First-principles data

crystal	system	functional	remark	isotropic hyperfine coupling constant a$_{iso}$ for ¹¹⁵In [MHz]	b(¹¹⁵In) (A∥ = a + 2b) [MHz]
bixbyite indium oxide	Cu substitutional on In, charge -1, spin 1/2, on the In site with 6 O at a mean 2.19 Å, about C2 symmetry, nucleus: In with 6 O at 2.11 to 2.22 Å, 3.4 Å from the atom with the most spin, mean of 2 alike	PBEsol on HSE06 geometries	the isotropic part lacks core polarization	-50.1	0.28